Computed values

At the DFT-LDA level, Zr at the Hf position (site 2 of 3) in hafnium tantalum niobium carbide Hf3Ta2NbC6 in P3m1 (substituted fraction x = 1/9) shows a density of states within about 0.4 eV of the Fermi level of 0.261 states/eV per atom.

At the DFT-LDA level, TiCuAl intermetallic in I4mm shows a density of states within about 0.4 eV of the Fermi level of 0.724 states/eV per atom.

According to HSE, a neutral B interstitial defect in TiMo2Al2 intermetallic in P4/mbm (simulation box of 30 atoms) has a density of states within about 0.4 eV of the Fermi level of 0.285 states/eV per atom.

At the r²SCAN level, Al at the Ru position in pyrite-type ruthenia (substituted fraction x = 1/8) shows a density of states within about 0.4 eV of the Fermi level of 0.529 states/eV per atom.

According to r²SCAN, a neutral H interstitial defect in Sr2Rh3CuGa4 intermetallic in P-4m2 (simulation box of 30 atoms) has a density of states within about 0.4 eV of the Fermi level of 0.479 states/eV per atom.

At the r²SCAN+D3(BJ)-ATM level, Ga at the Al position in Ba2ZnAl intermetallic in R3m (substituted fraction x = 1/7) shows a density of states within about 0.4 eV of the Fermi level of 0.960 states/eV per atom.

According to BEEF-vdW, LaTi2Zn9 intermetallic in R-3m has a density of states within about 0.4 eV of the Fermi level of 0.537 states/eV per atom, a spin polarisation near the Fermi level of -12.58 % and a largest spin moment on one atom of 0.926 μB.

At the GGA-PBEsol level, TiIr2Ga in P4/mmm shows a density of states within about 0.4 eV of the Fermi level of 0.529 states/eV per atom.

According to PBEsol+SOC, Au at the Al position in B2 cobalt monoaluminide (substituted fraction x = 1/16) has a density of states within about 0.4 eV of the Fermi level of 0.503 states/eV per atom.

At the optPBE-vdW level, Zn substituting for Ni (site 1 of 4) in ScMn3Ni8 in P3m1 (1 in 24) shows a density of states within about 0.4 eV of the Fermi level of 0.916 states/eV per atom, a spin polarisation near the Fermi level of -33.59 %, a net spin moment of the cell of 41.82 μB and a largest spin moment on one atom of 3.635 μB.

At the PBEsol+D3(BJ) level, Bi2S2Te in Fmmm shows a density of states within about 0.4 eV of the Fermi level of 0.482 states/eV per atom.

At the OFR2 level, Ru2NiAgAl6 intermetallic in Amm2 shows a density of states within about 0.4 eV of the Fermi level of 0.207 states/eV per atom.

According to BLYP, a neutral vacancy on the Al sublattice (site 2 of 5) in Pt3Cu2Al10 intermetallic in C2/m (simulation box of 45 atoms) (remark: doubtful: the k-mesh, or the interpolation on it, may be too coarse) has a density of states within about 0.4 eV of the Fermi level of 0.370 states/eV per atom.

At the r²SCAN level, a neutral In antisite on the Rh site in RhIn2 intermetallic in I4/mcm (simulation box of 24 atoms) shows a density of states within about 0.4 eV of the Fermi level of 0.460 states/eV per atom.

According to GGA-PBEsol, Pt at the Pd position (site 3 of 3) in Sr2Pd4Ge3Si in P-4m2 (substituted fraction x = 1/16) has a density of states within about 0.4 eV of the Fermi level of 0.508 states/eV per atom.

At the BEEF-vdW level, Ta substituting for Nb in Zr5NbCN5 in P4/mmm (1 in 4) shows a density of states within about 0.4 eV of the Fermi level of 0.303 states/eV per atom.

At the r²SCAN level, HfTi3VN5 in Cm shows a density of states within about 0.4 eV of the Fermi level of 0.398 states/eV per atom.

At the GGA-PBEsol level, Ba4Ca5 intermetallic in I4/mmm shows a density of states within about 0.4 eV of the Fermi level of 1.523 states/eV per atom.

According to GGA-PBEsol, Ir2Pd2CoNi3Si4 in Fmm2 has a density of states within about 0.4 eV of the Fermi level of 0.537 states/eV per atom, a shear modulus (Hill average) of 74.35 GPa, a Young's modulus (Hill average) of 202.0 GPa, a highest zone-centre vibration of the computed cell of 448.8 cm⁻¹, an energy of mixing from IrPdNi2Si2 and IrPdCo2Si2 in the P4mm structure of -3.067 meV/atom and a Poisson's ratio (Hill average) of 0.359.

At the GGA-PBEsol level, a substitutional Bi impurity in aluminium in I4/mmm (substituted fraction x = 1/36) shows a density of states within about 0.4 eV of the Fermi level of 0.402 states/eV per atom.

At the BEEF-vdW level, CsCl-type CoSi in Pm-3m shows a density of states within about 0.4 eV of the Fermi level of 0.655 states/eV per atom, a spin polarisation near the Fermi level of -45.62 % and a largest spin moment on one atom of 0.583 μB.

According to rVV10, SnGeTe2 in Cmcm (remark: doubtful: it relaxed to a cell whose proportions differ from the given one's by over 8%) has a density of states within about 0.4 eV of the Fermi level of 0.251 states/eV per atom and an energy of mixing from GeTe and SnTe in the I4/mmm structure of 7.641 meV/atom.

According to r²SCAN, InGa2 intermetallic in Fd-3m (remark: doubtful) has a density of states within about 0.4 eV of the Fermi level of 0.453 states/eV per atom.

At the HSE12 level, Sc at the In position in La6In2CO in Fm-3m (substituted fraction x = 1/8) shows a density of states within about 0.4 eV of the Fermi level of 0.445 states/eV per atom.